Simulation summary

formula & space group & functional & result \\
\hline
Mg2CdPAs & P3m1 & PET-OMAD-S (machine-learned potential) & elastic constant C44 26.09 GPa \\
B4PAs2Sb & R3m & PET-MAD-S 1.6 (machine-learned potential) & elastic constant C44 101.3 GPa; Poisson's ratio (Hill average) 0.170; Vickers hardness (empirical estimate) 17.06 GPa; longitudinal speed of sound in a polycrystal 7.513 km/s; transverse speed of sound in a polycrystal 4.737 km/s; elastic Debye temperature 640.1 K \\
Ti3W3Al2C4 & P3m1 & PET-OMat-S (machine-learned potential) & elastic constant C44 130.9 GPa; Poisson's ratio (Hill average) 0.250; longitudinal speed of sound in a polycrystal 6.186 km/s; transverse speed of sound in a polycrystal 3.569 km/s; elastic Debye temperature 507.6 K \\
Mg4PCl5 & P-62m & PET-OMAD-S (machine-learned potential) & elastic constant C44 17.67 GPa; Poisson's ratio (Hill average) 0.357; longitudinal speed of sound in a polycrystal 4.919 km/s; transverse speed of sound in a polycrystal 2.319 km/s; elastic Debye temperature 268.9 K \\